Within GGA-PBEsol, Ba₂Cu₂CoO₂Se₂ in I4/mmm is found to have a lowest zone-centre optic mode frequency (negative when imaginary) of 60.98 cm⁻¹.

Sr₃Zn₃BiAs₂H₃ in R3 (at 7.5 GPa) was studied in r²SCAN (remark: without LO-TO splitting), where its top zone-centre optical mode equals 1338 cm⁻¹.

Within mTASK, In₄S₄TeSe in Imm2 (remark: doubtful) is found to have a mh* (harmonic average over directions) of 4.567 m0.

Within LDA, BaCa2O3 in Immm is found to have a Hill shear modulus of 56.66 GPa, a VRH Young's modulus of 144.2 GPa, a Poisson's ratio (Hill) of 0.272, a longitudinal wave speed cL in a polycrystal of 6.165 km s⁻¹ and a S-wave velocity of the polycrystalline material of 3.449 km s⁻¹.

CaNiLiGa in R3m (on the lattice of SrNiLiGa) was studied in r²SCAN (remark: without LO-TO splitting), where its top zone-centre optical mode equals 369 cm⁻¹.

Within r2SCAN+SOC, Heusler Co2MnSb in Fm-3m is found to have a magnetization M of 1.50 μB/atom.

Within r²SCAN, Cd2SnSiSb4 in I-42m is found to have a density of states within about 0.2 eV of the Fermi energy of 0.097 states/eV per atom.

Ga2InNSb2 in Imm2 was studied in r²SCAN, where its enthalpy of formation equals -0.12 eV/atom.